Al4Sb3As (Amm2), +1.6% biaxial strain in the (001) plane by DFT-LDA -> computed lowest direct bandgap 0.169 eV
In2GaAlN4 (P3m1), +1.6% biaxial strain in the (0001) plane, other dimensions held by MACE-MPA-0 (machine-learned potential) -> E_strained − E_unstrained 5.933 meV/atom, average in-plane normal stress (+ tensile, − compressive) 4.276 GPa
rock-salt silver(I) iodide by PBE+D3(BJ) -> one-third of the trace of the high-frequency dielectric tensor 7.759 [lab value: AgI (phase not stated): electronic permittivity 4.9]
Rb2LuAgI6 (#225) by GGA-PBEsol -> average electron effective mass 0.22 mₑ
AlZr2NbO8 (I-4), -1% uniaxial strain along [001] by r²SCAN -> lattice parameter a 4.959 Å, lattice parameter c 10.34 Å, density 5.619 g/cm³, average nearest-neighbor distance 1.893 Å, shortest Zr–neighbor distance in the first coordination shell 2.107 Å, longest Zr bond length in the first coordination shell 2.310 Å
SrCa3F8 (#221) by MACE-MPA-0 (machine-learned potential) -> mean atomic volume 14.8 Å³ per atom
BaSb2 (#12) by SCAN (remark: doubtful: it includes the strain energy of another functional's geometry) -> ΔE_f -0.77 eV/atom
MnCo3 (#47) by MACE-MPA-0 (machine-learned potential) -> compression modulus 114 GPa
Sc7InN8 (#12), +1.5% strain applied along the [010] axis by DFT-LDA -> hole effective mass (harmonic mean over directions) 0.370 mₑ
ZrTiNb2N4 (#160) by PET-OMat-S (machine-learned potential) -> elastic modulus C44 163.8 GPa, Poisson's ratio from the Hill-averaged bulk and shear moduli 0.309, isotropic aggregate V_P 7.556 km/s, aggregate shear-wave velocity V_S 3.972 km/s, Debye temperature from elastic constants 595.3 K
PdFePt3Ni3 (#115) by RPBE (remark: doubtful: it includes the strain energy of another functional's geometry) -> ΔE_f -0.13 eV/atom
bismuth sodium titanate (#99) by PW91 (remark: doubtful: it relaxed to a cell whose proportions differ from the given one's by over 8%) -> mean atomic volume 12.9 Å³ per atom
SnSi2O6 (#5), -1.5% biaxial strain parallel to (001) by GGA-PBEsol -> lattice parameter a 9.062 Å, b-axis lattice constant 4.796 Å, lattice parameter c 5.721 Å, density 3.619 g/cm³, average nearest-neighbor distance 1.662 Å, shortest Si–neighbor distance in the first coordination shell 1.623 Å
HgZn5Se2Te4 (#156) by Stillinger-Weber (force field) -> compression modulus 59 GPa
HfTi2N3 (I4/mmm) by DFT-LDA (remark: doubtful: it includes the strain energy of another functional's geometry) -> ΔE_f -2.14 eV/atom
AlBN2 (#59) by optB88-vdW -> average electron effective mass 0.63 mₑ